Simulation summary

We ran PBEsol on the (111) surface of vacancy-ordered double perovskite K2TiCl6 (space group Fm-3m) (11.2 Å film) and found that its ionization potential is 6.75 eV.
When Cd2HgS3 (space group Imm2) is calculated with HSE06, the median energy of the optical transitions is 6.062 eV.
We ran r2SCAN on the (0001) surface of Ti2VMo2 (space group R-3m) (18.0 Å film) and found that its mean distance to the nearest neighbour is 2.608 Å, its distance between the film's outermost nuclei is 16.84 Å and its shortest distance between two atoms is 2.511 Å.
When a cubic zirconium trialuminide(111) slab (thickness t = 7.1 Å) is calculated with TASK, the density of states within about 0.2 eV of the Fermi level is 0.372 states/eV per atom.